Simulation summary

compound; space group; method; result
osmium tetrabromide; #61; r2SCAN+rVV10; E_form -0.19 eV atom⁻¹
LaAg₄In₈; #139; DFT (r2SCAN); density of electronic states at εF 0.36 per eV per atom
Pt3CuAl; Cmcm; DFT (r2SCAN); "reflectance at a wavelength of 450 nm 52 %; reflectance at a wavelength of 550 nm 57 %; reflectance at a wavelength of 633 nm 62 %; reflectance at a wavelength of 650 nm 63 %"
Tl₂NbSCl₅; #107; r2SCAN+rVV10; calculated direct band gap with SOC 2.05 eV
ScCoH₃; #63; r2SCAN with spin–orbit coupling; "MAE per unit volume 0.24 MJ/m³; magnetic anisotropy energy (MAE) 0.059 meV per magnetic atom"
La₂RhPt₄Ga₃; #115; DFT (r2SCAN); ρλ along the worst axis 24.5 ×10⁻¹⁶ Ω m²
SrPbTe₂; #123; r2SCAN+rVV10; "energy above the hull (EAH) 8 meV/atom; atomization energy per atom 3.77 eV atom⁻¹; density ρ 6.40 g/cc; spin-orbit-corrected formation energy per atom -1.205 eV atom⁻¹"
Hf₄NiP; #124; DFT (r2SCAN); "5d-projected local density of states at the Fermi level per eV per hafnium atom 0.88; 3d-projected local density of states at the Fermi level per eV per nickel atom 0.28; 3p-projected local density of states at the Fermi level per eV per phosphorus atom 0.096"
DyIrSi3; I4mm; DFT (r2SCAN); "reflectance at a wavelength of 450 nm 54 %; reflectance at a wavelength of 550 nm 53 %; reflectance at a wavelength of 633 nm 56 %; reflectance at a wavelength of 650 nm 56 %"
Mn₂Pd₄AlSn; #166; DFT (r2SCAN); "absorptive part of the interband relative permittivity at 0.5 eV 97; absorptive part of the interband relative permittivity at 0.75 eV 33; absorptive part of the interband relative permittivity at 1 eV 17; absorptive part of the interband relative permittivity at 1.25 eV 9.8; absorptive part of the interband relative permittivity at 1.5 eV 8.3; absorptive part of the interband relative permittivity at 2 eV 7.1"
Na3Y2PuSe6; C2/m; r2SCAN+rVV10; magnitude of the spin contribution to the plutonium magnetic moment in the presence of SOC 4.64 μ_B
Sn5Te4S; I4/mmm; r2SCAN+rVV10; "plasmonic quality factor −ε1/ε2 at 633 nm 0.26; solar absorptivity of the opaque material 33 %; visible light transmission (VLT) through a 10 nm film 11 %; width of the hyperbolic frequency range 0.00 eV; average imaginary part of the interband relative permittivity (800–2500 nm) 40"